* orthorhombic Fe<sub>2</sub>ZrWO<sub>8</sub> (space group Amm2, no. 38): PET-OMat-S (machine-learned potential) (remark: not the ground state; without LO-TO splitting) maximum zone-center phonon frequency (no LO-TO splitting) 899 cm-1
* ZrSnSe<sub>4</sub>, isolated sheet, -0.5% uniaxial strain along a shortest lattice vector: DFT (PBEsol) calculated VBM–CBM gap 0.00 eV
* tetragonal WPdSi (space group I4mm, no. 107): revPBE mean density of states in a window of roughly ±0.2 eV centred on E<sub>F</sub> 0.924 states/eV per atom, average v<sub>F</sub> 3.182 10⁵ m/s
* orthorhombic HfSn<sub>2</sub>GeO<sub>8</sub> (space group Cmm2, no. 35), -3% uniaxial strain along [100]: DFT-LDA m<sub>h</sub>* (harmonic average over directions) 1.543 m_0, strain energy E<sub>s</sub> 11.98 meV/atom, uniaxial stress σ (positive in tension) -11.06 GPa
* trigonal MgZn<sub>3</sub>O<sub>4</sub> (space group P3m1, no. 156), +1.6% biaxial strain in the (0001) plane: rigid-ion Morse (force field) mean atomic volume 11.8 A^3/atom
* hexagonal CoSb<sub>6</sub>Te<sub>2</sub> (space group P-62m, no. 189): DFT (PBEsol) (remark: doubtful) density of states at the Fermi level 0.633 states/eV per atom
* orthorhombic RbV<sub>3</sub>F<sub>10</sub> (space group Pmma, no. 51): PBE+U mean atomic volume 13.7 A^3/atom
* orthorhombic HfTiV<sub>2</sub>Se<sub>8</sub> (space group Cmm2, no. 35): revPBE mean density of states in a window of roughly ±0.4 eV centred on E<sub>F</sub> 0.540 states/eV per atom, spin polarisation in the vicinity of the Fermi level 67.06 %, maximum atom-resolved spin moment 1.333 Bohr magnetons
* orthorhombic ScGaAlN<sub>3</sub> (space group Imm2, no. 44): DFT (PBE) m<sub>h</sub>* (harmonic average over directions) 0.488 m_0
* NbSeTe, isolated sheet, -2% biaxial strain in its plane: MACE-MPA-0 (machine-learned potential) strain energy E<sub>s</sub> 8.934 meV/atom, mean in-plane stress (σ<sub>xx</sub> + σ<sub>yy</sub>)/2 (negative in compression) -1.980 N/m
* KYIn2As2 (space group Pmm2), at 3 GPa: DFT (PBE) lattice parameter a 3.889 Å, b 4.168 Å, unit-cell parameter c 9.831 Å, density ρ 5.288 g/cm3, nearest-neighbor distance averaged over all atoms 2.816 Å, average distance from the As site to its first coordination shell 3.033 Å
* rhombohedral sodium hexafluoroarsenate (space group R-3, no. 148): DFT (r2SCAN) conduction-band effective mass 0.78 m_0
* MgGeN2 (space group P3m1): DFT (r2SCAN) (remark: without LO-TO splitting) maximum zone-center phonon frequency (no LO-TO splitting) 834 cm-1
* ZrPtS<sub>2</sub>Se<sub>2</sub>, isolated sheet, +0.8% biaxial strain in its plane: GFN1-xTB (tight binding) strain energy E<sub>s</sub> 0.759 meV/atom, mean in-plane stress (σ<sub>xx</sub> + σ<sub>yy</sub>)/2 (negative in compression) 0.399 N/m
* orthorhombic HfSi<sub>2</sub>O<sub>6</sub> (space group C222, no. 21), -2.4% biaxial strain in the (100) plane: DFT (PBE) distance from hafnium to the furthest atom in its first coordination sphere 1.943 Å, strain along the (100) plane normal 2.392 %
* PbCa3O4 (space group C2/m): DFT (PBE) (remark: doubtful) m<sub>h</sub>* (harmonic average over directions) 4.678 m_0